Calculated properties

Crystal; System; Functional; Remark; Harmonic wavenumber of the band's lowest mode [cm-1]; Harmonic wavenumber of the band's highest mode [cm-1]
α-cristobalite SiO₂(101) surface with 4.9 single silanol groups per nm²; band of the O-H stretch of hydrogen-bonded OH bonded to Si (2 modes per cell) at the reacting site after the step O-MoCl4* + N2H4 → O-MoCl3(NHNH2)* + HCl (earlier: MoCl5 binds at O-H and loses Cl as HCl), simulation cell of 1.6 nm²; r2SCAN+rVV10; "such values missed their lab check in r2SCAN+rVV10; the product may have lower forms"; 3561; 3584